DFT results

pristine bixbyite-type In2O3(111), C atom (bonded to H and 2 C; one of 3 alike) of intact adsorbed pyridine, surface coverage 0.56 nm⁻²
functional: r²SCAN+rVV10
interatomic distance between bonded C and H atoms: 1.08 Å
minimum C–C bond length: 1.38 Å
largest bond length d(C–C): 1.39 Å
perpendicular height above the outermost heavy atom of the adsorbate-free substrate: 2.2 Å

(-111)-oriented monoclinic ZrO2 after surface hydroxylation (4.5 × 10¹⁴ OH/cm² in bridging sites), C atom (bonded to H and 2 N; C-N 1.33 to 1.34 Å) of intact adsorbed 1,2,4-triazole, surface coverage 0.75 nm⁻²
functional: r²SCAN+rVV10
interatomic distance between bonded C and H atoms: 1.08 Å
perpendicular height above the outermost heavy atom of the adsorbate-free substrate: 2.7 Å